Simulation summary

compound & system & method & remark & result \\
\hline
dissociation of adsorbed CH$_3$NH$_2$ into adsorbed CH$_3$NH and H on Ru(10-11) & - & optB88-vdW//rev-vdW-DF2 & not checked against measurements & reaction energy relative to isolated adsorbed species, without coadsorbate interactions -0.40 eV \\
uncovered Mo(110) surface & reaction OMe* → O* + CH3* (ligand's decomposition on a metal; following MeOH → OMe* + H), 1.12 nm² slab cell & r²SCAN+rVV10 & not checked against measurements & Δ$_r$E -1.57 eV \\